PBE predicts that Sr2OI2 (Ibam) (-0.5% biaxial strain in the (100) plane) has a strain energy of 0.169 meV atom⁻¹ and an average of the two in-plane principal stresses (tension taken as positive) of -0.164 GPa. PBEsol predicts that TaSbV2O10 (P4) (+0.8% biaxial strain in the (001) plane) has a strain energy of 0.333 meV atom⁻¹ and an average of the two in-plane principal stresses (tension taken as positive) of 0.985 GPa. PET-MAD-S 1.6 (machine-learned potential) gives Zn₄S₃Se (P3m1, No. 156) (+2% uniaxial strain along [0001]) a strain energy of 2.998 meV atom⁻¹ and an applied uniaxial stress (σ > 0 for tension) of 2.337 GPa. PBE gives Mg2In2O5 (P63/mmc) (-1% biaxial strain in the (11-20) plane) a strain energy of 1.476 meV atom⁻¹ and an average of the two in-plane principal stresses (tension taken as positive) of -1.613 GPa. PBE predicts that CuAlAsBr (I2₁2₁2₁, No. 24) (+1.6% biaxial strain in the (001) plane) has a strain energy of 3.150 meV atom⁻¹ and an average of the two in-plane principal stresses (tension taken as positive) of 1.240 GPa. PET-OMat-S (machine-learned potential) gives Cs₂AgCrCl₆ (P3̄m1, No. 164) (+1% uniaxial strain along [11-20]) a strain energy of 0.155 meV atom⁻¹ and an applied uniaxial stress (σ > 0 for tension) of 0.161 GPa. MACE-MPA-0 (machine-learned potential) predicts that TaNb2VC2 (Cm) (+3.6% uniaxial strain along [100]) has a strain energy of 8.788 meV atom⁻¹ and an applied uniaxial stress (σ > 0 for tension) of 6.123 GPa. MACE-MPA-0 (machine-learned potential) predicts that Cs₂ClBr (P4/mmm, No. 123) (-1.5% biaxial strain in the (001) plane) has a strain energy of 1.997 meV atom⁻¹ and an average of the two in-plane principal stresses (tension taken as positive) of -0.552 GPa. MACE-MPA-0 (machine-learned potential) gives Mg2ZnO3 (C2/m) (-0.75% biaxial strain in the (001) plane) a strain energy of 1.159 meV atom⁻¹ and an average of the two in-plane principal stresses (tension taken as positive) of -2.541 GPa. SevenNet-0 (machine-learned potential) gives In₃Sb₂As (P3m1, No. 156) (+1.5% shear strain between [0001] and [11-20]) a strain energy of 0.290 meV atom⁻¹ and a stress in shear of 0.181 GPa. MACE-MPA-0 (machine-learned potential) gives FeCo₄ (I4/mmm, No. 139) (+2% uniaxial strain along [100], other dimensions held) a strain energy of 3.531 meV atom⁻¹ and an applied uniaxial stress (σ > 0 for tension) of 4.987 GPa. PET-MAD-S 1.6 (machine-learned potential) gives CdHgSSe (R3m, No. 160) (-2% biaxial strain in the (0001) plane) a strain energy of 5.913 meV atom⁻¹ and an average of the two in-plane principal stresses (tension taken as positive) of -1.713 GPa. MACE-MPA-0 (machine-learned potential) predicts that α-manganous sulfide (+2.4% biaxial strain in the (001) plane, other dimensions held) (remark: not the ground state) has a strain energy of 6.827 meV atom⁻¹ and an average of the two in-plane principal stresses (tension taken as positive) of 2.463 GPa. LDA gives TaNbVN3 (P3m1) (+3% uniaxial strain along [0001], other dimensions held) a strain energy of 22.00 meV atom⁻¹ and an applied uniaxial stress (σ > 0 for tension) of 24.42 GPa. r²SCAN gives Ag3CuI4 (P-43m) (+2.4% biaxial strain in the (110) plane, other dimensions held) (remark: doubtful: it includes the strain energy of another functional's geometry) a strain energy of 14.64 meV atom⁻¹. PBE gives a free-standing 2D crystal of GaSe (gallium monoselenide) (+1.5% uniaxial strain in its plane, at right angles to a shortest lattice vector) a strain energy of 1.424 meV atom⁻¹ and a uniaxial membrane stress (negative in compression) of 0.963 N/m. vdW-DF gives BAs (boron monoarsenide) (P6₃/mmc, No. 194) (+4.5% uniaxial strain along [11-20], other dimensions held) a strain energy of 33.21 meV atom⁻¹ and an applied uniaxial stress (σ > 0 for tension) of 11.00 GPa. PET-OMAD-S+D3(BJ) (machine-learned potential) gives S (elemental sulfur) (P3₂21, No. 154) (+1.5% biaxial strain in the (0001) plane, other dimensions held) a strain energy of 1.046 meV atom⁻¹ and an average of the two in-plane principal stresses (tension taken as positive) of 0.513 GPa. PBEsol+D3 gives As₂Te₃ (diarsenic tritelluride) (C2/m, No. 12) (+1.6% uniaxial strain along [100], other dimensions held) a strain energy of 1.490 meV atom⁻¹ and an applied uniaxial stress (σ > 0 for tension) of 1.005 GPa. MACE-MPA-0 (machine-learned potential) predicts that In₂SeS (Pmn2₁, No. 31) (+1.6% biaxial strain in the (001) plane) has a strain energy of 1.598 meV atom⁻¹ and an average of the two in-plane principal stresses (tension taken as positive) of 0.567 GPa. PBE gives Ba2GaTaO6 (P4/mmm) (+2.4% biaxial strain in the (100) plane) a strain energy of 12.35 meV atom⁻¹ and an average of the two in-plane principal stresses (tension taken as positive) of 5.710 GPa. optB86b-vdW gives CsRb (P4/mmm, No. 123) (-3.6% biaxial strain in the (001) plane) (remark: doubtful) a strain energy of 0.853 meV atom⁻¹. PET-MAD-S 1.6 (machine-learned potential) gives orthorhombic potassium metaniobate (+1.5% shear strain between [001] and [010]) a strain energy of 0.287 meV atom⁻¹ and a stress in shear of 0.399 GPa. PET-OMat-S (machine-learned potential) predicts that Fe₂PtNi₉ (Cmmm, No. 65) (+1.6% uniaxial strain along [100]) has a strain energy of 2.048 meV atom⁻¹ and an applied uniaxial stress (σ > 0 for tension) of 3.484 GPa. PBE predicts that Ta2O5 (Pbam) (+2.4% biaxial strain in the (010) plane) has a strain energy of 3.345 meV atom⁻¹ and an average of the two in-plane principal stresses (tension taken as positive) of 1.137 GPa. SevenNet-0 (machine-learned potential) predicts that PtHgO2 (P21/c) (+1% uniaxial strain along [010]) (remark: doubtful: it relaxed to a cell whose proportions differ from the given one's by over 8%) has a strain energy of 0.132 meV atom⁻¹ and an applied uniaxial stress (σ > 0 for tension) of 0.283 GPa. MACE-MPA-0+D3(BJ) (machine-learned potential) gives Na₂Te (disodium telluride) (Fm3̄m, No. 225) (+2.4% uniaxial strain along [111]) a strain energy of 1.791 meV atom⁻¹ and an applied uniaxial stress (σ > 0 for tension) of 0.789 GPa. MACE-MPA-0 (machine-learned potential) predicts that Ga5P2As3 (I-4m2) (-0.8% biaxial strain in the (001) plane) has a strain energy of 1.002 meV atom⁻¹ and an average of the two in-plane principal stresses (tension taken as positive) of -0.896 GPa. PET-MAD-S 1.6+D3(BJ) (machine-learned potential) predicts that 4H-carborundum (-1.5% biaxial strain in the (10-10) plane, other dimensions held) has a strain energy of 8.183 meV atom⁻¹ and an average of the two in-plane principal stresses (tension taken as positive) of -8.720 GPa. PBE gives In₄Al₃P₃As₄ (R3m, No. 160) (+0.5% biaxial strain in the (0001) plane) a strain energy of 0.538 meV atom⁻¹ and an average of the two in-plane principal stresses (tension taken as positive) of 0.656 GPa. rigid-ion Morse (force field) gives cubic perovskite strontium titanium trioxide (+2% uniaxial strain along [110], other dimensions held) a strain energy of 4.553 meV atom⁻¹ and an applied uniaxial stress (σ > 0 for tension) of 5.910 GPa. LDA predicts that CdHgS2 (P3m1) (+1% uniaxial strain along [11-20]) has a strain energy of 0.347 meV atom⁻¹ and an applied uniaxial stress (σ > 0 for tension) of 0.455 GPa.